Computed values

Formula, Symmetry, Functional, Electron effective mass [electron masses]
Be2CuGaS4, I-42m, LDA+U, 0.47
Sr4SiGeO8, Pc, r2SCAN meta-GGA, 0.44